Formula  System  Theory  Remark  E_f from the H-passivated site, q = +1 [eV]  E_f from the H-passivated site, q = 0 [eV]  E_f from the H-passivated site, q = -1 [eV]
Si dangling bond back-bonded to two C and one O near the SiO₂/3C-SiC(001) interface  0.8 Å into the 3C-SiC from interface 2, Fermi level at the VBM of 3C-SiC, against H2 molecules  HSE  one site in one model; not checked against measurements  -0.73  1.12  4.06